Simulation summary

rock-salt strontium oxide, (110) plane strained biaxially by +3%, remaining dimensions unchanged by SCAN → E_strained − E_unstrained 20.47 meV/atom, average in-plane stress (tensile positive) 6.027 GPa
NaAgBaFeV2O8 in P3m1, -1% biaxial strain in the (0001) plane by PET-OMAD-S (machine-learned potential) → E_strained − E_unstrained 1.604 meV/atom, average in-plane stress (tensile positive) -2.043 GPa
CGeZr2 MAX phase, (0001) plane strained biaxially by +2.25%, remaining dimensions unchanged by PET-OMAD-S (machine-learned potential) → E_strained − E_unstrained 15.97 meV/atom, average in-plane stress (tensile positive) 6.724 GPa
yttrium scandium aluminum oxide (Y2ScAlO6) in R-3, -1.6% strain applied along the [0001] axis by DFT-LDA → E_strained − E_unstrained 2.275 meV/atom, uniaxial normal stress (compression negative) -4.251 GPa
In3NP2 in P3m1, (0001) plane strained biaxially by +1.6% by SevenNet-l3i5 (machine-learned potential) → E_strained − E_unstrained 4.459 meV/atom, average in-plane stress (tensile positive) 1.971 GPa
iron cobalt platinum nitride (FeCo2PtN) in P4/mmm, (001) plane strained biaxially by -2% by SevenNet-0 (machine-learned potential) → E_strained − E_unstrained 10.55 meV/atom, average in-plane stress (tensile positive) -8.358 GPa
magnesium metagermanate in R3, (0001) plane strained biaxially by -3.6% by rigid-ion Morse (force field) → E_strained − E_unstrained 37.55 meV/atom, average in-plane stress (tensile positive) -18.11 GPa
beryllium mercury selenide (BeHg4Se5) in I-4, (100) plane strained biaxially by +0.8% by SOGGA → E_strained − E_unstrained 0.551 meV/atom, average in-plane stress (tensile positive) 0.459 GPa
mercury zinc sulfide (Hg2Zn5S7) in I-4m2, (001) plane strained biaxially by -3% by PET-MAD-S 1.6+D3(BJ) (machine-learned potential) → E_strained − E_unstrained 9.091 meV/atom, average in-plane stress (tensile positive) -2.388 GPa
nickel cobalt silicide (NiCo3Si8) in Cmmm, (001) plane strained biaxially by -2.4% by GFN1-xTB (tight binding) → E_strained − E_unstrained 10.78 meV/atom, average in-plane stress (tensile positive) -5.881 GPa
LiCrO2 in C2/m, +0.75% biaxial strain in the (001) plane by MACE-MPA-0 (machine-learned potential) (remark: doubtful) → E_strained − E_unstrained 1.108 meV/atom, average in-plane stress (tensile positive) 2.525 GPa
PtNi6Au intermetallic in P4/mmm, (001) plane strained biaxially by -2.25% by EAM (force field) → E_strained − E_unstrained 7.403 meV/atom, average in-plane stress (tensile positive) -4.672 GPa